Computed values

Task: estimate the GGA-PBEsol result for the iron palladium phosphide FePdP [P4/nmm, No. 129].
Answer: computed band gap Eg 0.0 eV